Simulation summary

At the r2SCAN+rVV10 level, the reaction O-H* + NbF5 → O-NbF4* + HF (first ligand exchange) on α-cristobalite SiO2(101) with 4.9 single silanols per nm² (1.63 nm² cell) shows a slab HOMO energy vs. vacuum before reaction of -8.31 eV, a pre-reaction slab LUMO (vs. vacuum) of -1.59 eV and a change in the supercell dipole moment along the outward surface normal from the pre-reaction surface to the TS of -0.44 e Å.